clean Si(001)-2×1, band of the bend of SnH bonded to three Si (2 modes per cell) at the reacting site after the step AsH3(g) → AsH2* + H* (at the two atoms of one dimer (bare Si and bare Sn)), 2.4 nm² cell | GGA-PBEsol (remark: not checked against measurements; the product may have lower forms) | infrared intensity (per cell, field normal to the surface): 0.3 km/mol
OH/H-terminated GaAs(110) (one OH on each surface Ga, one H on each surface As), band of the symmetric C-H stretch of CH3 bonded to Si (3 modes per cell) at the reacting site after the step O-H* + SiMe3(NMe2) → O-SiMe3* + HNMe2, cell area 1.4 nm² | GGA-PBEsol (remark: not checked against measurements; the product may have lower forms) | infrared intensity (per cell, field normal to the surface): 1.3 km/mol
bare Mo(110), band of the Ti-Cl stretch of Cl bonded to Mo and Ti (one mode per cell) at the reacting site after the step TiCl3* → TiCl2* + Cl* (earlier: TiCl4 dissociates at its bond to Cl), 1.1 nm² cell | r2SCAN+rVV10 (remark: not checked against measurements; the product may have lower forms) | infrared intensity (per cell, field normal to the surface): 1.9 km/mol
OH-terminated α-cristobalite SiO2(101) with 4.9 single Si-OH groups per nm², band of the Si-O stretch of OH bonded to Si (mixed with the motion of the slab's own bonds; 2 modes per cell) at the reacting site before the step O-HfBr3* + NH3 → O-HfBr2(NH2)* + HBr (earlier: HfBr4 binds at O-H and loses Br as HBr), cell area 1.6 nm² | HSE06-D3(BJ) (remark: not checked against measurements) | infrared intensity (per cell, field normal to the surface): 19 km/mol
Ru(0001) (clean), band of the rock of CH3 bonded to N (mixed with the antisymmetric N-C stretch of CH3 bonded to N; the 3rd highest in wavenumber of 3 such; 2 modes per cell) at the reacting site before the step SiMe3* → SiMe2* + Me* (earlier: SiMe3(NMe2) dissociates at its bond to NMe2), cell area 1.0 nm² | rev-vdW-DF2 (remark: not checked against measurements) | infrared intensity (per cell, field normal to the surface): 0.0 km/mol
β-Si3N4(0001) with surface densities of 6.0 nm⁻² for NH2 and 6.0 nm⁻² for NH, band of the wag of NH2 bonded to Hf and Si (mixed with the twist of NH2 bonded to Hf and Si; the highest in wavenumber of 3 such; one mode per cell) at the reacting site after the step N-H* + HfCl4 → N-HfCl3* + HCl, cell area 1.5 nm² | rev-vdW-DF2 (remark: not checked against measurements; the product may have lower forms) | infrared intensity (per cell, field normal to the surface): 31 km/mol
bare Ag(111), band of the symmetric C-H stretch of CH3 bonded to N (2 modes per cell) at the reacting site after the step SiMe3(NMe2) → SiMe3* + NMe2*, 1.2 nm² cell | GGA-PBEsol (remark: not checked against measurements; the product may have lower forms) | infrared intensity (per cell, field normal to the surface): 17 km/mol
ZB ZnS(110) at a coverage of 1 H2S per top-layer Zn (2/3 as H2S*, 1/3 as SH* + H*), band of the less bonded S-H stretch of hydrogen-bonded SH2 bonded to Zn (one mode per cell) at the reacting site before the step S-H* + SiMe3(NMe2) → S-SiMe3* + HNMe2, cell area 1.2 nm² | GGA-PBEsol (remark: not checked against measurements) | infrared intensity (per cell, field normal to the surface): 6.4 km/mol
hydroxylated (-111) surface of monoclinic HfO2 with 2.3 terminal OH/nm² and 2.3 bridging OH/nm², band of the symmetric C-H stretch of CH2 bonded to two C (mixed with the symmetric C-H stretch of CH3 bonded to C; one mode per cell) at the reacting site after the step O-H* + Si(nPr)Cl3 → O-Si(nPr)Cl2* + HCl, cell area 1.3 nm² | GGA-PBEsol (remark: not checked against measurements; the product may have lower forms; rough, from few k-points) | infrared intensity (per cell, summed over both in-plane directions): 25 km/mol
Ir(111), with a quarter layer of O in fcc hollows (2×2), band of the skeletal bend at CH bonded to two C and Ru (mixed with the C-C stretch of CH bonded to two C and Ru; the highest in wavenumber of 3 such; one mode per cell) at the reacting site after the step Ru(EtCp)2 → C14H17Ru* + H* (Ru(EtCp)2 dissociates at a C-H bond of an ethyl's CH3), cell area 1.0 nm² | rev-vdW-DF2 (remark: not checked against measurements; the product may have lower forms) | infrared intensity (per cell, field normal to the surface): 0.2 km/mol
TiN(111) surface with a complete O layer in place of the next N layer and H on a third of the O atoms, band of the antisymmetric Si-C stretch of CH3 bonded to Si (mixed with the rock of CH3 bonded to Si; 2 modes per cell) at the reacting site after the step O-H* + SiMe3(NMe2) → O-SiMe3* + HNMe2, cell area 0.9 nm² | GGA-PBEsol (remark: not checked against measurements; an idealized termination; the product may have lower forms) | infrared intensity (per cell, field normal to the surface): 0.0 km/mol
a-InGaZnO4 with 6.9 surface OH sites per nm², band of the bend of OH bonded to two Zn (the lower in wavenumber of 2 such; one mode per cell) at the reacting site before the step O-SiH3* + H2O → O-SiH2(OH)* + H2 (earlier: SiH3(NiPr2) binds at O-H and loses NiPr2 as HNiPr2), cell area 1.2 nm² | r2SCAN+rVV10 (remark: not checked against measurements; one small patch, and a learned potential made the glass) | infrared intensity (per cell, field normal to the surface): 0.0 km/mol
bare α-Al2O3(0001), band of the symmetric N-C stretch of CH3 bonded to N (mixed with the rock of CH3 bonded to N; the higher in wavenumber of 2 such; one mode per cell) at the reacting site after the step SiMe2(NMe2)2 → SiMe2(NMe2)* + NMe2*, 1.4 nm² cell | r2SCAN+rVV10 (remark: not checked against measurements; other bonds also changed, which the equation doesn't show; the product may have lower forms) | infrared intensity (per cell, field normal to the surface): 51 km/mol